Computed values

formula  symmetry  system  functional  result
SnScSbO6  #65  -  r2SCAN  crystal density 5.88 g/cm^3; decomposition energy (negative if stable) 19 meV/atom; cohesion energy 5.29 eV atom⁻¹
YMnNbO6 (yttrium manganese niobium oxide)  #8  -  derived from displacements and Berry phases for the dielectric response (r²SCAN)  lowest polar phonon frequency 141 cm-1
ordered Ti3Ta2.5Nb0.5N7  #1  -  r2SCAN  spectral width of the hyperbolic region 0.00 eV; metric chroma (C*) 27; CIELAB L* 83; a* value -2; yellowness (b*) 27; lowest of the three principal plasma energies 1.61 eV
YBiAl2O6 (yttrium bismuth aluminum oxide)  #146  (01-12) facet  r2SCAN  surface energy per unit area 1.37 J m⁻²
As2Te2S  #166  scheme: MBD, parts: layers  HSE06+TS (on r²SCAN+D4's structures)  HSE06+TS exfoliation energy 17.5 meV/Å^2
Ca-Cu-Zn-Al compound Ca2Cu3Zn8Al6  #2  -  r2SCAN  bulk elastic modulus 90 GPa
LaLuTi2O7 (lanthanum lutetium titanium oxide)  #4  -  r²SCAN+U  calculated E_gap 3.44 eV
AlGe8P  Imm2  -  B3LYP  formation energy from the elements -0.12 eV atom⁻¹
Ta-Nb-Al compound TaNb6Al  #166  (41-50) facet  r2SCAN  surface energy per unit area 2.47 J m⁻²
ordered Ga0.2Al0.8P  #160  -  r2SCAN  high-frequency dielectric constant ε∞ (r2SCAN) 7.76
AuMg2Ag3Ge2Te8  #81  (110) facet  r²SCAN+rVV10  surface energy per unit area 0.46 J m⁻²
Mg3Sn6As8 (magnesium tin arsenide)  #212  -  HSE06  calculated direct gap Eg^dir 1.55 eV